1. Sc2GaAl3N6 (Cm): PBEsol electron band mass 0.43 m0
2. PbSe, sheet, +1.2% biaxial strain in its plane: r2SCAN electron band mass 0.14 m0
3. Mn2CoFeGe2 (P-6m2): MACE-MPA-0 (machine-learned potential) elastic stiffness c44 32.65 GPa, Poisson's ratio νH in the Hill approximation 0.317, longitudinal wave velocity of the polycrystalline aggregate 5.038 km s⁻¹, transverse elastic wave velocity in the polycrystal 2.609 km s⁻¹, Debye temperature from elastic constants 374.0 K
4. In3ScN4 (P-43m): PBE atomic volume 15.7 Å^3/atom